Q: What does DD-PBE0 on HSE06 geometries give for S on O's site next to W on Hf's site in monoclinic HfO2 (P21/c) (charge +1, spin 1/2, on the O site with 4 Hf at a mean 2.20 Å, about C1 symmetry, nucleus: Hf with 7 O at 2.03 to 2.25 Å, 3.27 Å from the atom with the most spin, mean of 2 alike) (remark: hardly checked against measurements for such a metal; the isotropic part lacks core polarization)?
A: The isotropic hyperfine coupling constant of ¹⁷⁷Hf is 9.30 MHz and the axial part (A∥ − A_iso)/2 of the ¹⁷⁷Hf hyperfine tensor is 0.75 MHz.